Simulation summary

monoclinic ordered Li$_{2}$Si$_{0.5}$Ge$_{0.5}$O$_{3}$ (Cm, #8), (010) facet, film thickness 4.7 Å by WC → E$_{vac}$ − E$_{CBM}$ 1.7 eV
orthorhombic antimony selenide, nanosheet, 1 ML by LDA → E$_{vac}$ − E$_{CBM}$ 4.9 eV [experiment: Sb2Se3 (Pnma): electron affinity = 4.15 eV]
MgO (F-43m), (110) surface, 11.4 Å film by HSE06+D3(BJ) → E$_{vac}$ − E$_{CBM}$ 2.2 eV [experiment: MgO (Fm-3m): electron affinity = 1 eV]
SnGe2N4 (P21/m), (010) surface, 4.8 Å film by HSE06@PBE → E$_{vac}$ − E$_{CBM}$ 5.7 eV